Simulation summary

A neutral Be vacancy in BeCdHgTe3 (Cm) (36-atom cell, from the pure elements) was studied in AM05 (remark: doubtful: it includes the strain energy of another functional's geometry), where its formation energy E_f equals 1.55 eV.
Ge substituting for Ga in Fe6Ga2B (P31m) (1 in 6) was studied in r2SCAN meta-GGA, where its unit cell dimension a equals 6.404 angstrom, its lattice parameter c equals 2.929 angstrom, its ⟨d⟩ from the doped site to its 9 NNs equals 2.496 angstrom and its atomic volume change ΔΩ/Ω0 equals -0.387 %.
Within HSE03, a neutral O vacancy (V_O) (next to 1 Cd, 1 Sn and 2 Zn) in CdZn₃Sn₂O₈ (R3̄m) (28-atom supercell) is found to have a computed largest gap near EF of 1.317 eV and a computed energy gap between occupied and unoccupied states of 1.317 eV.
Within DFT (PBEsol), the (010) surface plane of RbNa₄I₅ (C2/m) (6.9-Å-thick slab) is found to have an electron affinity (EA) of 2.28 eV.
Within r2SCAN meta-GGA, Ca₆Pd₂Ge (P31m) is found to have a density of states N(E) averaged over approximately EF ± 0.4 eV of 0.555 states/eV per atom.
Within GW (G0W0@r2SCAN), Cd2Zn4STe4Se (Cm) is found to have a computed bandgap energy of 1.57 eV.
Within r2SCAN+rVV10, an Ag-on-Au substitution (Ag_Au) (next to 6 Au, 6 La and 2 Sr) in SrLa₅Au₆ (C2/m) (1/18 substitution) is found to have a ΔE_sub of 1.14 eV.
MoIr₃ (P6₃/mmc) was studied in rVV10, where its density of states N(E) averaged over approximately EF ± 0.4 eV equals 0.642 states/eV per atom.